Task: estimate the the study of doping limits (r2SCAN+rVV10, against HSE06's band edges) result for boron monoselenide (R$\bar{3}$m).
Answer: n-type doping limit below the conduction-band bottom 0.10 eV

Task: estimate the HSE06 hybrid DFT result for AuTaO$_{3}$ (C2/m).
Answer: calculated band gap 2.57 eV

Task: estimate the r2SCAN meta-GGA result for Zr2Au (I4/mmm).
Answer: net moment 0.00 μB/atom

Q: What does r2SCAN meta-GGA give for a (1 0 1)-oriented surface of Ag$_{16}$GaB$_{15}$Se$_{32}$ (I$\bar{4}$) (remark: perhaps lowered by a distortion)?
A: The surface energy is 0.28 J/m2.

Task: estimate the r2SCAN meta-GGA result for a (01$\bar{1}$2)-oriented surface of Sr$_{3}$La$_{4}$O$_{9}$ (R3).
Answer: surface energy 0.85 J/m2

Task: estimate the r2SCAN meta-GGA result for Y2N (R-3m).
Answer: shear modulus 31 GPa and Young's modulus 82 GPa

Q: What does r2SCAN+rVV10 give for CrCd4In7Sn4As16 (I-4)?
A: The energy of formation is -0.23 eV/atom.

Task: estimate the r2SCAN meta-GGA result for Hf$_{2}$CdBi$_{2}$ (I4/mmm) (remark: the magnetic order is undecided).
Answer: net moment 0.13 μB/atom